Q: What does r²SCAN ΔSCF give for an In atom (with a share of the trapped electrons; neighbours O at 2.13, 2.16, 2.16 and 2.20 Å; nearest metal In at 2.84 Å; 1.89 Å from the defect) at an O vacancy holding one H (charge -1; as H on metal; the missing O was bonded to 3 In; nearest metals In at 1.6 Å, In at 1.9 Å, In at 2.1 Å, Zn at 3.0 Å and Zn at 3.3 Å) in amorphous InGaZnO4 with a low mass density of 4.75 g cm⁻³ (remark: not checked against measurements; a learned potential made the glass; it may ionize in a larger cell; metals trap two of the electrons, and in HSE06 such forms are almost never as stable as charge +1; without the cell's charged background, about 0.2 eV higher per unit of positive charge)?
A: The In 3d chemical shift in binding energy, referenced to the average of all In sites in the defect-free film is -0.85 eV.